Simulation summary

We ran r2SCAN+rVV10 on sodium cadmium selenide (Na4Cd3Se5) [Pnma] and found that its calculated energy band gap is 1.6 eV.
When intermetallic V2CuAl [I4/mmm] is calculated with DFT-r2SCAN, the net magnetization is 0.0 Bohr magnetons per atom.
When CsYbAlTe3 [Cmcm] is calculated with r2SCAN+rVV10, the Drude plasma energy ħΩ_p is 0.80 eV, the rms electron group velocity at E_F is 1.57 ×10⁵ m/s, the ρ·λ is 216 ×10⁻¹⁶ Ω m², the smallest intraband plasma frequency is 0.12 eV, the largest principal plasma frequency is 1.27 eV and the resistivity × MFP along the best axis is 91.2 ×10⁻¹⁶ Ω m².
When KRhIO6 [P312] is calculated with DFT-HSE06, the max. abs. magnetic moment per Rh atom (within atomic spheres) is 0.53 Bohr magnetons and the max. abs. magnetic moment per O atom (within atomic spheres) is 0.13 Bohr magnetons.
When SnSc3CN [P-3m1] is calculated with DFT-r2SCAN, the colour parameter L* is 74, the a* is 1, the CIELAB b* (+ yellow, − blue) is 7 and the C* (CIELAB color) is 7.
We ran DFT-r2SCAN on intermetallic TaNbNi [Fmmm] and found that its E_f is -0.2 eV/atom.
We ran r2SCAN+U on Cr2P5O15 [P2/c] and found that its minimum phosphorus–oxygen bond distance d_min is 1.48 angstrom and its minimum chromium–oxygen bond distance d_min is 1.96 angstrom.
When LaPdPtIn [P-6m2] is calculated with DFT-r2SCAN (remark: metallic, and in good metals electrons carry most of the heat), the Pugh ratio (K/G) is 2.88, the P-wave velocity V_P is 3.70 km s⁻¹, the shear wave velocity is 1.80 km s⁻¹, the average sound velocity is 2.02 km s⁻¹, the Debye temp. is 215 K and the amorphous limit of the lattice thermal conductivity is 0.52 W/(m·K).